monoclinic Cl1 O4 Sb3 (space group P2/c) / r2SCAN / nearest neighbours (Sb–O) 1.97 Å / nearest neighbours (Sb–Cl) 2.97 Å
tetragonal B2 C1 Rh2 Y1 (space group I4/mmm) / r2SCAN / highest phonon frequency 1278 cm-1 / mean phonon frequency 356 cm-1 / Debye temperature of the mean phonon frequency 683 K / widest phonon gap 396 cm-1 / zero point energy 66.2 meV/atom / isochoric specific heat at 298 K 0.354 J/(g K)
monoclinic Al1 O4 W1 (space group C2/m), W 4f7/2 core electrons / r²SCAN+U / binding energy from the valence band top 33.69 eV
6R-PbI₂, free carriers (electrons) / r²SCAN + SOC / Seebeck coefficient at 900 K (doping 1e+18 per cm³) -602 μV/K / Seebeck coefficient at 900 K (doping 1e+19 per cm³) -404 μV/K / Seebeck coefficient at 900 K (doping 1e+20 per cm³) -212 μV/K / Seebeck coefficient at 900 K (doping 1e+21 per cm³) -56 μV/K
orthorhombic B1 Ni3 (space group Cmcm) / r2SCAN / vibrational free energy (50 K) 52 meV/atom / vibrational free energy (100 K) 50 meV/atom / vibrational free energy (200 K) 39 meV/atom / vibrational free energy (298 K) 19 meV/atom / vibrational free energy (600 K) -81 meV/atom / vibrational free energy (1000 K) -270 meV/atom
tetragonal Ba3 N2 O1 Zn1 (space group P4/mmm) / r²SCAN + SOC (remark: The undoped crystal's own electrons and holes change the coefficient by 10 μV/K or more up to 10¹⁸ per cm³ at 600 K and up to 10¹⁹ at 900 K, and the second set's often at heavier doping and lower temperature too. Those values, of which some even have their sign reversed, hang on the gap, and on giving electrons and holes the same relaxation time. r2SCAN usually makes a gap too narrow. HSE06 gives these bands a gap of 1.21 eV) / undoped carriers of each sign (300 K) 2.5e+14 per cm³ / undoped carriers of each sign (600 K) 3.2e+17 per cm³ / undoped carriers of each sign (900 K) 4.8e+18 per cm³
trigonal Ba1 F6 In1 V1 (space group P3m1) / r²SCAN+U / isochoric specific heat at 298 K 0.479 J/(g K)
Sc2(CO3)3 (space group I213) / r2SCAN (remark: has imaginary modes) / electronic permittivity 3.03 / refractive index 1.74 / birefringence 0.000 / reflectance below the gap 0.073 / electronic polarisability 16.5 Å³ per formula unit / highest polar longitudinal frequency 1616 cm-1
orthorhombic Ca1 Ga2 S4 (space group Fddd) / r2SCAN / mean on site force constant (Ca) 50 N/m / mean on site force constant (Ga) 192 N/m / mean on site force constant (S) 140 N/m
Mn3Sb4(N2H4)2(OH)2S8 (space group P-1) / r²SCAN+rVV10 and PBEsol+U / electronic permittivity 6.62 / ionic permittivity 7.64 / refractive index 2.57 / birefringence 0.431 / reflectance below the gap 0.194 / electronic polarisability 71.3 Å³ per formula unit
RbAu3Se2 (space group P-3m1), holes / HSE06 + SOC / Seebeck coefficient at 900 K (doping 1e+18 per cm³) 619 μV/K / Seebeck coefficient at 900 K (doping 1e+19 per cm³) 422 μV/K / Seebeck coefficient at 900 K (doping 1e+20 per cm³) 235 μV/K / Seebeck coefficient at 900 K (doping 1e+21 per cm³) 88 μV/K
tetragonal Ni4 Sb4 Ti2 Zr1 (space group I-42m), free carriers (electrons) / HSE06 + SOC / Seebeck coefficient at 300 K (doping 1e+18 per cm³) -551 μV/K / Seebeck coefficient at 300 K (doping 1e+19 per cm³) -355 μV/K / Seebeck coefficient at 300 K (doping 1e+20 per cm³) -177 μV/K / Seebeck coefficient at 300 K (doping 1e+21 per cm³) -52 μV/K